First-principles data

| formula | method | remark | closest Si(ads)–Ru(surf) contact [Å] | closest H(ads)–Ru(surf) contact [Å] | silicon–hydrogen bond length in the adsorbate [Å] | silicon–chlorine bond length in the adsorbate [Å] |
|---|---|---|---|---|---|---|
| SiHCl adsorbed on Ru(0001) | rev-vdW-DF2 | some starts fell apart, so it may be short-lived | 2.37 | 1.68 | 1.89 | 2.06 |